Calculated properties

Task: estimate the PBEsol result for ScGa3Al3N7 in #8.
Answer: theoretical widest gap in the density of states around EF 2.695 eV and theoretical occupied-unoccupied gap 2.695 eV

Task: estimate the LDA result for AgPd2Bi in #123 (remark: doubtful).
Answer: average DOS within approximately ±0.4 eV of the Fermi level 0.409 states/eV per atom